an O vacancy decorated with H and F near the interface of amorphous Al<sub>2</sub>O<sub>3</sub> on amorphous InGaZnO<sub>4</sub> (0.4 Å into the amorphous Al2O3 from interface 2) was studied in HISS (remark: one site in one model; includes a wider rearrangement of the stack; an unsure charge correction; a lower structure may be missing; not checked against measurements), where its binding energy (positive if bound) relative to a free H atom and a free F atom (charge +2 before and after) equals 8.28 eV, its binding energy (positive if bound) relative to a free H atom and a free F atom (Fermi level at the VBM of amorphous InGaZnO4) equals 8.28 eV, its binding energy (positive if bound) relative to a free H atom and a free F atom (Fermi level at mid-gap of amorphous InGaZnO4) equals 8.28 eV and its binding energy (positive if bound) relative to a free H atom and a free F atom (Fermi level at the CBM of amorphous InGaZnO4) equals 8.28 eV. Within HISS, a vacant oxygen site to which H and F have been added near the boundary between an amorphous SiO<sub>2</sub> film and the underlying amorphous InGaZnO<sub>4</sub> (model #2) (6.6 Å into the amorphous InGaZnO4 from interface 1) (remark: one site in one model; a nearby site is lower; a lower state of another sort isn't counted; a lower structure may be missing; not checked against measurements) is found to have a binding energy (positive if bound) relative to a free H atom and a free F atom (charge +2 before and after) of 9.12 eV, a binding energy (positive if bound) relative to a free H atom and a free F atom (Fermi level at the VBM of amorphous InGaZnO4) of 9.12 eV and a binding energy (positive if bound) relative to a free H atom and a free F atom (Fermi level at mid-gap of amorphous InGaZnO4) of 9.12 eV.